1. Zr2AgSi (P-1): r2SCAN density 6.97 g/cm^3, E_hull (compound itself excluded from the hull) 49 meV atom⁻¹, cohesion energy 5.30 eV/atom, DOS at EF 0.46 per eV per atom
2. Co3Ni24Ge5 (Pm-3m): r2SCAN net magnetization 0.49 μB/atom
3. Sn(NO3)2 (P213): r2SCAN+rVV10 calculated electronic band gap 3.19 eV
4. O3-sodium cobalt oxide, (10-14) facet, non-spin-polarized: r2SCAN surface energy per unit area 1.13 J/m²
5. IrZn2Sb (Cmcm): r2SCAN+rVV10 ΔEf -0.12 eV/atom
6. K3Mn5Al2TiO16 (P1): HSE06 calculated electronic band gap 2.39 eV
7. MnFe6In3GaTiO18 (P312), (2-1-11) facet: r2SCAN+U surface energy per unit area 1.26 J/m²
8. NiPtGeO5 (P-1): r2SCAN+U density 8.41 g/cm^3, E_hull (compound itself excluded from the hull) 81 meV atom⁻¹
9. CuBS2 (P63/m): r2SCAN density 2.93 g/cm^3, E_hull (compound itself excluded from the hull) 67 meV atom⁻¹, cohesion energy 4.38 eV/atom
10. Fe4Co3Ga (P4/mbm): r2SCAN net magnetization 1.96 μB/atom
11. Fe4Ni2Pt (P4/mmm): r2SCAN largest site-resolved magnetic moment 3.17 μ_B, net magnetization 1.86 T, magnitude of the spin polarisation P at the Fermi energy 51 %, energy change from FM to the most stable non-FM ordering 26 meV per magnetic atom
12. Cs3BaSrAu4Bi (R3m): r2SCAN+rVV10 volume per atom 34.6 Å³/atom
13. Mg19SbCN9S2 (P63/mmc): r2SCAN volume per atom 14.2 Å³/atom
14. Sm2CrNiSi4 (Pmmn), (102) facet: r2SCAN surface energy per unit area 1.57 J/m²
15. CaY4Co4RuC5 (P42/m): r2SCAN volume per atom 15.7 Å³/atom
16. MnFe2 (Cmcm), (001) facet: r2SCAN surface energy per unit area 2.13 J/m²
17. CuCoIn2Se5 (P1): r2SCAN+rVV10 (remark: the magnetic order is undecided) largest site-resolved magnetic moment 1.14 μ_B, net magnetization 0.01 T, magnitude of the spin polarisation P at the Fermi energy 7 %, energy change from FM to the most stable non-FM ordering 0.0 meV per magnetic atom
18. Zn2AuInO4 (P63/mmc), (21-30) facet: r2SCAN surface energy per unit area 1.11 J/m²
19. CaCdSe2 (Pnma): r2SCAN density 4.37 g/cm^3, E_hull (compound itself excluded from the hull) 136 meV atom⁻¹, cohesion energy 3.46 eV/atom
20. MnTi2GeO6 (R3): r2SCAN+U largest site-resolved magnetic moment 4.30 μ_B, net magnetization 0.00 T, energy change from FM to the most stable non-FM ordering -6 meV per magnetic atom
21. Ba3Os5O15 (P4/mbm): PBEsol ΔEf -1.63 eV/atom
22. TaVWCrAgAl (P4/nmm): r2SCAN volume per atom 15.3 Å³/atom
23. YVCo3 (Pmmn): r2SCAN volume per atom 15.3 Å³/atom
24. CaBi2O6 (P-31m): r2SCAN net magnetization 0.00 μB/atom
25. niobium monoselenide (P21/m), non-spin-polarized: r2SCAN+rVV10 ΔEf -0.89 eV/atom
26. Cs2BaU2O7 (I4/mmm): r2SCAN+U largest site-resolved magnetic moment 0.85 μ_B, net magnetization 0.00 T, energy change from FM to the most stable non-FM ordering -9 meV per magnetic atom
27. Ge3Se4 (P-1): r2SCAN ΔEf -0.28 eV/atom
28. RuNb2O7 (P21): r2SCAN+rVV10 calculated electronic band gap 0.45 eV
29. Ti3NbGe2 (Pmc21): r2SCAN largest site-resolved magnetic moment 0.67 μ_B, net magnetization 0.21 T, magnitude of the spin polarisation P at the Fermi energy 5 %, energy change from FM to the most stable non-FM ordering 8 meV per magnetic atom
30. Ba2TiTaO6 (P4/mmm): r2SCAN compression modulus 173 GPa
31. ScIr3B (Pm-3m): r2SCAN calculated electronic band gap 0.00 eV
32. CoNi4GeTe2 (R-3m): r2SCAN ΔEf -0.14 eV/atom